the RPA on a reaction (on r²SCAN's orbitals, with some energies from r²SCAN+rVV10) run on Zr2Se3 (No. 12) (remark: from its rivals) finished: V_avg (RPA, vs. Li, lower cutoff 0.05 V) = 0.90 V